{"formula": "Be6CdHgS8", "sg": "F-43m", "xc": "SCAN0", "mixing energy relative to Be3HgS4 and Be3CdS4 in the P-43m structure [meV/atom]": -0.038}